At the LAK on r²SCAN geometries level, an In atom (neighbours O at 2.07, 2.12, 2.19, 2.23 and 2.35 Å; H at 1.91 Å; nearest metal Zn at 2.96 Å; 1.91 Å from the defect) at interstitial H (charge 0; as H on metal; nearest metals Zn at 1.7 Å, In at 1.9 Å, Ga at 2.8 Å, Zn at 2.8 Å and In at 2.9 Å) in InGaZnO4 in the amorphous phase (remark: a learned potential made the glass; the structure isn't a minimum in HSE06; this form is never the stable one in HSE06) shows a s-orbital spin population in the atom's PAW sphere of -0.002 electrons, a p component of the local spin magnetization in the PAW sphere of 0.004 electrons and a local d spin magnetization in the PAW sphere of 0.022 electrons.
At the HSE06 on r²SCAN geometries level, an In atom (neighbours O at 2.09, 2.11, 2.20, 2.25 and 2.32 Å; H at 2.00 Å; nearest metal In at 2.98 Å; 2.0 Å from the defect) at an O vacancy holding one H (charge 0; as H on metal; the missing O was bonded to 1 In and 2 Ga; nearest metals Ga at 1.8 Å, Ga at 1.9 Å, In at 2.2 Å, Ga at 3.5 Å and Ga at 3.8 Å) in amorphous phase of In-Ga-Zn-O with 2:3:1 cation stoichiometry (remark: a learned potential made the glass; this form is never the stable one in HSE06) shows a s-orbital spin population in the atom's PAW sphere of -0.004 electrons, a p component of the local spin magnetization in the PAW sphere of -0.001 electrons and a local d spin magnetization in the PAW sphere of 0.002 electrons.
At the HSE06 on r²SCAN geometries level, an O atom (neighbours Ga at 1.84 Å (which has 3 O), Zn at 1.92 Å (3 O), Zn at 1.94 Å (4 O); 2.8 Å from the defect) at an O vacancy (charge +1; the missing O was bonded to 1 Ga and 3 Zn; nearest metals Ga at 1.8 Å, Zn at 2.3 Å, Zn at 2.3 Å, Zn at 2.4 Å and Zn at 3.5 Å) in a-Ga-Zn-O (cation ratio Ga:Zn = 1:5) (remark: a learned potential made the glass; this form is never the stable one in HSE06) shows a s-orbital spin population in the atom's PAW sphere of 0.006 electrons and a p component of the local spin magnetization in the PAW sphere of 0.099 electrons.
At the HSE06 on r²SCAN geometries level, an O atom (neighbours Zn at 1.92 Å (which has 4 O), Zn at 2.08 Å (5 O), Zn at 2.14 Å (5 O), In at 2.19 Å (6 O); 2.4 Å from the defect) at interstitial H (charge 0; as H on metal; nearest metals Zn at 1.8 Å, Zn at 1.8 Å, Zn at 1.8 Å, In at 2.9 Å and Zn at 3.3 Å) in amorphous In-Ga-Zn oxide (In:Ga:Zn = 5:1:6) (remark: a learned potential made the glass; the structure isn't a minimum in HSE06; this form is never the stable one in HSE06) shows a s-orbital spin population in the atom's PAW sphere of 0.004 electrons and a p component of the local spin magnetization in the PAW sphere of 0.130 electrons.
According to HSE06 on r²SCAN geometries, a Zn atom (neighbours O at 1.96, 1.98, 2.01 and 2.07 Å; nearest metal In at 2.89 Å; 4.21 Å from the defect) at an O vacancy (charge +1; the missing O was bonded to 3 Ga; nearest metals Ga at 1.8 Å, Ga at 1.9 Å, Ga at 2.1 Å, Zn at 2.7 Å and Ga at 3.6 Å) in amorphous phase of In-Ga-Zn-O with 1:2:1 cation stoichiometry (remark: a learned potential made the glass; this form is never the stable one in HSE06) has a s-orbital spin population in the atom's PAW sphere of 0.003 electrons, a p component of the local spin magnetization in the PAW sphere of 0.003 electrons and a local d spin magnetization in the PAW sphere of 0.001 electrons.
At the DFT (r2SCAN) level, an H atom (neighbours Zn at 1.70 Å (which has 4 O), In at 2.02 Å (5 O); nearest O at 2.28 and 2.49 Å) with the most spin in its sphere at interstitial H (charge 0; as H on metal; nearest metals Zn at 1.7 Å, In at 2.0 Å, Zn at 2.8 Å, Zn at 2.9 Å and Zn at 3.0 Å) in amorphous phase of In-Ga-Zn-O with 2:1:3 cation stoichiometry (remark: a learned potential made the glass; the structure isn't a minimum in HSE06; this form is never the stable one in HSE06) shows a s-orbital spin population in the atom's PAW sphere of 0.177 electrons.
According to LAK on r²SCAN geometries, a Zn atom (neighbours O at 1.94, 1.95, 2.03 and 2.04 Å; H at 1.85 Å; nearest metal In at 2.85 Å; 1.85 Å from the defect) at interstitial H (charge 0; as H on metal; nearest metals Zn at 1.8 Å, Zn at 2.0 Å, In at 2.3 Å, In at 3.0 Å and Zn at 3.1 Å) in a-In-Zn-O (cation ratio In:Zn = 1:3) (remark: a learned potential made the glass; the structure isn't a minimum in HSE06; this form is never the stable one in HSE06) has a s-orbital spin population in the atom's PAW sphere of -0.010 electrons, a p component of the local spin magnetization in the PAW sphere of -0.006 electrons and a local d spin magnetization in the PAW sphere of 0.053 electrons.
According to LAK on r²SCAN geometries, an O atom (neighbours In at 2.07 Å (which has 5 O), In at 2.07 Å (4 O), In at 2.09 Å (6 O); 3.92 Å from the defect) at an O vacancy holding one H (charge 0; as H on metal; the missing O was bonded to 1 In, 1 Ga and 1 Zn; nearest metals Ga at 1.8 Å, Zn at 1.9 Å, In at 2.7 Å, Zn at 3.0 Å and Zn at 3.3 Å) in amorphous phase of In-Ga-Zn-O with 2:1:2 cation stoichiometry (remark: a learned potential made the glass; it may ionize in a larger cell; this form is never the stable one in HSE06) has a s-orbital spin population in the atom's PAW sphere of 0.006 electrons and a p component of the local spin magnetization in the PAW sphere of 0.050 electrons.
At the HSE06 on r²SCAN geometries level, an O atom (neighbours Ga at 1.85 Å (which has 5 O), Ga at 1.90 Å (4 O), Ga at 1.93 Å (3 O); 3.27 Å from the defect) at an O vacancy (charge +1; the missing O was bonded to 3 Ga; nearest metals Ga at 1.7 Å, Ga at 2.4 Å, Zn at 3.3 Å, Zn at 3.4 Å and Ga at 3.5 Å) in amorphous Ga-Zn oxide (Ga:Zn = 2:1) (remark: a learned potential made the glass; this form is never the stable one in HSE06) shows a s-orbital spin population in the atom's PAW sphere of 0.007 electrons and a p component of the local spin magnetization in the PAW sphere of 0.051 electrons.
According to LAK on r²SCAN geometries, an In atom (neighbours O at 2.13, 2.13, 2.14, 2.20, 2.23 and 2.27 Å; nearest metal Ga at 2.99 Å; 2.83 Å from the defect) at interstitial H (charge 0; as H on metal; nearest metals Ga at 2.2 Å, In at 2.8 Å, Ga at 2.8 Å, Ga at 3.0 Å and Ga at 3.1 Å) in a-In-Ga-O (cation ratio In:Ga = 1:5) (remark: a learned potential made the glass; the structure isn't a minimum in HSE06; this form is never the stable one in HSE06) has a s-orbital spin population in the atom's PAW sphere of -0.002 electrons, a p component of the local spin magnetization in the PAW sphere of -0.003 electrons and a local d spin magnetization in the PAW sphere of 0.000 electrons.
At the DFT (r2SCAN) level, a Zn atom (neighbours O at 1.86, 1.87 and 2.02 Å; nearest metal Zn at 2.79 Å; 1.94 Å from the defect) at an O vacancy (charge +1; the missing O was bonded to 1 Ga and 2 Zn; nearest metals Ga at 1.6 Å, Zn at 1.9 Å, Zn at 1.9 Å, Zn at 3.4 Å and Zn at 3.5 Å) in a-Ga-Zn-O (cation ratio Ga:Zn = 1:1) (remark: a learned potential made the glass; this form is never the stable one in HSE06) shows a s-orbital spin population in the atom's PAW sphere of 0.008 electrons, a p component of the local spin magnetization in the PAW sphere of 0.018 electrons and a local d spin magnetization in the PAW sphere of 0.017 electrons.
According to DFT (r2SCAN), an In atom (neighbours O at 2.13, 2.13, 2.14, 2.23, 2.24 and 2.35 Å; nearest metal Zn at 2.98 Å; 3.66 Å from the defect) at interstitial H (charge 0; as H on metal; nearest metals Zn at 1.7 Å, Zn at 1.8 Å, In at 2.8 Å, Zn at 2.9 Å and Zn at 3.3 Å) in a-In-Zn-O (cation ratio In:Zn = 1:2) (remark: a learned potential made the glass; the structure isn't a minimum in HSE06; this form is never the stable one in HSE06) has a s-orbital spin population in the atom's PAW sphere of -0.002 electrons, a p component of the local spin magnetization in the PAW sphere of -0.002 electrons and a local d spin magnetization in the PAW sphere of 0.001 electrons.
At the DFT (r2SCAN) level, an O atom (neighbours Ga at 1.86 Å (which has 3 O), Ga at 1.90 Å (5 O), Ga at 1.90 Å (4 O); 2.12 Å from the defect) at an O vacancy (charge +1; the missing O was bonded to 3 Ga; nearest metals Ga at 1.6 Å, Ga at 1.8 Å, Ga at 2.4 Å, Ga at 3.6 Å and Ga at 3.7 Å) in amorphous phase of In-Ga-Zn-O with 1:4:1 cation stoichiometry (remark: a learned potential made the glass; this form is never the stable one in HSE06) shows a s-orbital spin population in the atom's PAW sphere of 0.008 electrons and a p component of the local spin magnetization in the PAW sphere of 0.055 electrons.
According to LAK on r²SCAN geometries, an In atom (neighbours O at 2.08, 2.09, 2.14, 2.26 and 2.28 Å; nearest metal In at 3.20 Å; 2.19 Å from the defect) at an O vacancy (charge +1; the missing O was bonded to 4 In; nearest metals In at 2.2 Å, In at 2.2 Å, In at 2.3 Å, In at 2.3 Å and In at 3.4 Å) in amorphous In-Ga-Zn oxide (In:Ga:Zn = 10:1:1) (remark: a learned potential made the glass; it may ionize in a larger cell; this form is never the stable one in HSE06) has a s-orbital spin population in the atom's PAW sphere of 0.012 electrons, a p component of the local spin magnetization in the PAW sphere of 0.013 electrons and a local d spin magnetization in the PAW sphere of 0.005 electrons.
At the LAK on r²SCAN geometries level, an In atom (neighbours O at 2.05, 2.13, 2.17, 2.26 and 2.29 Å; nearest metal Zn at 3.09 Å; 4.66 Å from the defect) at an O vacancy (charge +1; the missing O was bonded to 3 In and 1 Ga; nearest metals In at 1.9 Å, In at 2.3 Å, In at 2.5 Å, Ga at 2.8 Å and In at 3.8 Å) in amorphous phase of In-Ga-Zn-O with 3:2:1 cation stoichiometry (remark: a learned potential made the glass; it may ionize in a larger cell; this form is never the stable one in HSE06) shows a s-orbital spin population in the atom's PAW sphere of 0.008 electrons, a p component of the local spin magnetization in the PAW sphere of 0.003 electrons and a local d spin magnetization in the PAW sphere of 0.000 electrons.
At the HSE06 on r²SCAN geometries level, an O atom (neighbours In at 2.07 Å (which has 4 O), Zn at 2.10 Å (5 O), In at 2.12 Å (5 O), In at 2.16 Å (5 O); 2.83 Å from the defect) with the most spin in its sphere at an O vacancy (charge +1; the missing O was bonded to 3 In; nearest metals In at 2.2 Å, In at 2.2 Å, In at 2.4 Å, Zn at 3.2 Å and Zn at 3.4 Å) in amorphous In-Zn oxide (In:Zn = 1:1) (remark: a learned potential made the glass; it may ionize in a larger cell; this form is never the stable one in HSE06) shows a s-orbital spin population in the atom's PAW sphere of 0.011 electrons and a p component of the local spin magnetization in the PAW sphere of 0.080 electrons.